Computed values

| Crystal | Case | Method | Remark | Result |
|---|---|---|---|---|
| zinc blende Al0.67Sc0.33N with Si on 6.25% of the cation sites and compensating vacancies on 2.08% of the cation sites | stress-free, one quasi-random Al28Sc16Si3N48 cell | PBEsol | not checked against measurements | unit-cell edge length a 4.525 Å |
| rutile TiO₂–SnO₂ with (001) superlattice ordering | alternating 3 and 3 cation planes, zero stress, space group Amm2, ideal rutile axes with a ≤ b | r²SCAN+rVV10 | not checked against measurements | unit-cell edge length a 4.665 Å; b lattice parameter 4.665 Å; cell parameter along the c axis 3.090 Å; V_f.u. 33.62 Å³; maximum deviation of the cell angles from 90° 0.2 deg |